formula  case  theory  remark  result
Si36O75H6 model of amorphous SiO2 with a 1:6 OH-to-Si ratio  reaction Si-O + H2S → Si-SH + H-O of one molecule with one Si-O bond, scission of a representative 1.61 Å bond, with 4 O around the attacked silicon and 2 Si subtending 150° at the leaving oxygen  transition-state theory on r2SCAN+rVV10  not checked against measurements; the glass is a bond-switching model; no tunnelling or back reaction  log10(A/s⁻¹) at 900 °C (ZPE term included in A) 10.6
w-AlN(0001) capacitor (W(110) electrodes, shorted, V = 0)  8 cation planes thick, bcc W strained to fit the film, abrupt single-domain model, polarized from bottom to top, with one N vacancy in the outermost layer at the bottom interface, one per 42 Å², neutral cell, planes counted from the interface that the polarization points away from  r2SCAN+rVV10  not checked against measurements  defect-induced band shift in cation layer 7 with respect to the Fermi level -0.01 eV; defect-induced band shift in cation layer 8 with respect to the Fermi level 0.01 eV
a-In-Ga-O (cation ratio In:Ga = 3:1)  In atom (bonded to 5 O; 3.82 Å from the defect) at interstitial H (charge -1; as H on metal; nearest metals Ga at 1.7 Å, In at 2.3 Å, Ga at 2.9 Å, Ga at 3.2 Å and In at 3.3 Å)  HSE06 on r2SCAN geometries  such values missed their lab check, which had only other elements; a learned potential made the glass; usually not the lowest form at this charge; the sign means little, as η is near 1  C_Q(¹¹⁵In) 294 MHz
rock salt magnesia  C(i), charge-neutral, N↑ − N↓ = 2  HSE06 (partly with r2SCAN force constants) + T-matrix  not checked against measurements; leaves out scattering by the defect's spin or reorientation  first (lowest) phonon-scattering resonance frequency, from phase shifts, whether sharp or broad 5.1 THz
thermal atomic layer deposition of Ir on Ir(211) using Ir(CH2CHCH2)(CO)3, O2 and H2, pulsed in that order  doses: 10 Pa for 2 s then 100 Pa for 10 s then 100 Pa for 10 s, with 5 s purges  a mean-field microkinetic model on optB88-vdW//rev-vdW-DF2 (worse than guessing on published processes)  this model missed its lab check; every site acts as a step edge in the model; the precursor already loosens a ligand as it lands; the model has no sink for the precursor's carbon, so any that stays limits growth; unlimited, CVD-like growth from an endless supply of gas, with solid C favoured  net areal density of Ir atoms added per cycle at 100 °C 97 atoms/nm²; net areal density of Ir atoms added per cycle at 200 °C 490 atoms/nm²; net areal density of Ir atoms added per cycle at 300 °C 96 atoms/nm²
the reaction Ru(C6H6)(tmm)* → Ru(cyclo[CCHCHCHCHCH])(tmm)* + H* on Ru(0001) precovered with 7.5 NH per nm²  1.59 nm² cell, tmm: trimethylenemethane  harmonic transition-state theory on r2SCAN+rVV10//rev-vdW-DF2  the same calculation in rev-vdW-DF2 missed its lab check on clean surfaces' barriers; the layer has a lower arrangement that the search missed; the barrier may be too high, as the path starts above the reactants' lowest state; any barrier to entering the layer is left out; may be too fast, as any rise to the separated fragments isn't counted  log10 of the reactive sticking probability at 300 °C, assuming no blocking by the layer 0.0
amorphous In-Zn oxide (In:Zn = 1:5)  O atom (bonded to 2 In and 2 Zn; 2.67 Å from the defect) at an O vacancy holding one H (charge -1; as H on metal; the missing O was bonded to 1 In and 3 Zn; nearest metals Zn at 1.7 Å, Zn at 1.9 Å, In at 2.1 Å, Zn at 2.6 Å and Zn at 2.9 Å)  LAK on r2SCAN geometries  such values missed their lab check; a learned potential made the glass; it may ionize in a larger cell; metals trap two of the electrons, and in HSE06 such forms are almost never as stable as charge +1  ¹⁷O quadrupolar coupling constant C_Q 3.13 MHz
amorphous multicomponent oxide with In, Ga and Zn cations in a mole ratio of 2:1:3  Zn atom (bonded to 4 O; 3.73 Å from the defect) (the lower in coupling of 2 such) at interstitial H (charge -1; as H on metal; nearest metals Ga at 1.6 Å, In at 1.9 Å, Zn at 2.7 Å, Zn at 3.0 Å and Ga at 3.2 Å)  HSE06 on r2SCAN geometries  such values missed their lab check; a learned potential made the glass; usually not the lowest form at this charge; the sign means little, as η is near 1  C_Q(⁶⁷Zn) -26.8 MHz